At the r2SCAN-D4/SMD//B3LYP-D4 level, the wet-etch step in which aqueous OH⁻ breaks the Si-O bond of the SiO2 cluster model Si(OH)3-OSi(OSiH3)3 (associative attack at 1 molar etchant, with 3 more water molecules included explicitly) (remark: this method missed its lab check) shows a Gibbs free energy of the reactant complex relative to the separated reactants at 25 °C of -22.8 kJ/mol, an activation free energy ΔG‡ from the isolated reactants to TS1 at 25 °C (H transfer with formation of the Si-O bond) of 29.0 kJ/mol, a free energy of the adduct intermediate relative to the isolated reactants at 25 °C of 3.0 kJ/mol, a Gibbs free energy of TS2 (Si–O bond cleavage) relative to the separated reactants at 25 °C of 18.4 kJ/mol and a relative free energy of the product complex (PC) at 25 °C, with the sum of the isolated reactants set to zero of -23.3 kJ/mol.
According to r2SCAN-D4/SMD//B3LYP-D4, the aqueous reaction GeF3-OSi(OH)3 + HCl (Ge–O cleavage, Ge silicate cluster model) (associative route in 1 M pre-associated etchant with 3 extra explicit solvent waters) (remark: this method missed its lab check) has a Gibbs free energy of the reactant complex relative to the separated reactants at 25 °C of 11.1 kJ/mol, a ΔG(INT1, adduct) at 25 °C relative to separated reactants of -38.1 kJ/mol, a ΔG_TS2 relative to the free reactants (Ge-O bond forming, T = 25 °C) of -19.9 kJ/mol, a ΔG(separated reactants → adduct Int2) at 25 °C of -36.7 kJ/mol, a Gibbs energy of the third reaction intermediate (adduct) minus the summed Gibbs energies of the individual reactants at 25 °C of -42.9 kJ/mol and a free energy ΔG of the fourth reaction intermediate referenced to infinitely separated reactants (adduct, 25 °C) of -24.5 kJ/mol.
At the LC-ωPBE-D3(BJ)/SMD//B3LYP-D4 level, aqueous Si–N cleavage of the SiF3-NHSi(OH)3 cluster model of SiN_x with water as the reactant and H3PO4 as the promoter (associative attack at 1 molar etchant, with 3 more water molecules included explicitly) (remark: this method missed its lab check) shows a Gibbs free energy of the reactant complex relative to the separated reactants at 25 °C of 16.5 kJ/mol, a first transition-state free energy referenced to the reactants at infinite separation (silicon–oxygen bond formation, 25 °C) of 28.5 kJ/mol, a ΔG(INT1, adduct) at 25 °C relative to separated reactants of 4.7 kJ/mol, a G(TS2) − G(separated reactants) for H transfer at 25 °C of 19.4 kJ/mol, a ΔG(separated reactants → adduct Int2) at 25 °C of -15.4 kJ/mol and a Gibbs energy of the third activated complex (Si-O bond forming) minus the summed Gibbs energies of the individual reactants at 25 °C of -0.7 kJ/mol.
According to ωB97M-V/SMD//B3LYP-D4, the aqueous oxidation of the Si-Si bond of SiH(OH)-Si on an edge of a ten-atom cage cut from silicon and capped with H, as on a (100) face (a cluster model of silicon) by H2O2 with F⁻ (3 further explicit waters, etchant at 1 mol/L, its parts already together, multistep oxidation) (remark: this method missed its lab check) has a Gibbs free energy of the reactant complex relative to the separated reactants at 25 °C of 5.2 kJ/mol, a relative Gibbs free energy of TS1 (Si-O bond forming and 2 H transfers, 25 °C, separated reactants set to zero) of 58.9 kJ/mol, a free energy of the adduct intermediate relative to the isolated reactants at 25 °C of 48.0 kJ/mol, a TS2 free energy at 25 °C referenced to infinitely separated reactants (Si-O bond making, Si-Si and O-O bond breaking, 2 H transfers) of 57.1 kJ/mol and a relative free energy of the product complex (PC) at 25 °C, with the sum of the isolated reactants set to zero of -489.5 kJ/mol.
At the PBE0-D3(BJ)/SMD//B3LYP-D4 level, the attack of aqueous OH⁻, accompanied by N(CH3)4⁺, that breaks the Ge–Ge bond of the Ge cluster model GeH2(OH)-GeH3 (associative route in 1 M pre-associated etchant with 3 extra explicit solvent waters) (remark: this method missed its lab check) shows a Gibbs free energy of the reactant complex relative to the separated reactants at 25 °C of 2.1 kJ/mol, an activation free energy ΔG‡ from the isolated reactants to TS1 at 25 °C (H transfer with formation of the Ge-O bond) of 34.8 kJ/mol, a ΔG(INT1, adduct) at 25 °C relative to separated reactants of 24.7 kJ/mol, a ΔG(separated reactants → TS2) for Ge–Ge bond cleavage at 25 °C of 63.2 kJ/mol, a ΔG(separated reactants → Int2) at 25 °C, with the bond cleaved and a new substituent on the central atom of 49.7 kJ/mol and a G_rel of the 3rd TS (H transfer, T = 25 °C, zero at separated reactants) of 66.9 kJ/mol.
At the r2SCAN-D4/SMD//B3LYP-D4 level, the aqueous reaction of OH⁻ and N(CH3)4⁺ with Si(OH)3-NHSi(OH)3 (a model cluster for Si3N4) that breaks the Si–N bond (associative route in 1 M pre-associated etchant with 3 extra explicit solvent waters) (remark: this method missed its lab check) shows a Gibbs free energy of the reactant complex relative to the separated reactants at 25 °C of -34.9 kJ/mol, an activation free energy ΔG‡ from the isolated reactants to TS1 at 25 °C (H transfer with formation of the Si-O bond) of 9.5 kJ/mol, a ΔG(INT1, adduct) at 25 °C relative to separated reactants of 0.3 kJ/mol, a G(TS2) − G(separated reactants) for H transfer at 25 °C of 13.5 kJ/mol, a ΔG(separated reactants → adduct Int2) at 25 °C of -29.3 kJ/mol and a free energy at 25 °C of the third activated complex (cleavage of the Si-N bond) with the separated reactants taken as zero of -23.0 kJ/mol.
At the r2SCAN-D4/SMD//B3LYP-D4 level, the attack of HF on SiF3-OGa(OH)2(H2O) (a cluster representing gallium silicate) that breaks the Si–O bond in water (associative attack at 1 molar etchant, with 3 more water molecules included explicitly) (remark: this method missed its lab check; includes the metal's uptake of water; the metal may hold too few waters; forms with a further bridge, which can be much lower, were left out) shows a Gibbs free energy of the reactant complex relative to the separated reactants at 25 °C of -20.1 kJ/mol, a first transition-state free energy referenced to the reactants at infinite separation (silicon–fluorine bond formation, 25 °C) of -5.4 kJ/mol, a ΔG(INT1, adduct) at 25 °C relative to separated reactants of -29.4 kJ/mol, a G(TS2) − G(separated reactants) for H transfer at 25 °C of -27.5 kJ/mol, a ΔG(separated reactants → adduct Int2) at 25 °C of -27.1 kJ/mol and a Gibbs energy of the third activated complex (Si-O bond forming) minus the summed Gibbs energies of the individual reactants at 25 °C of -5.0 kJ/mol.
At the PBE0-D3(BJ)/SMD//B3LYP-D4 level, Ge-H scission by NH2O⁻ (aq., GeH2(SiH3)-H cluster for SiGe) (associative attack at 1 molar etchant, with 3 more water molecules included explicitly) (remark: this method missed its lab check) shows a Gibbs free energy of the reactant complex relative to the separated reactants at 25 °C of 30.1 kJ/mol, a free energy of the adduct intermediate relative to the isolated reactants at 25 °C of 80.7 kJ/mol, a free energy of the Ge–H cleavage/H-transfer transition state TS2 at 25 °C relative to the reactants at infinite separation of 119.2 kJ/mol and a relative free energy of the product complex (PC) at 25 °C, with the sum of the isolated reactants set to zero of 32.4 kJ/mol.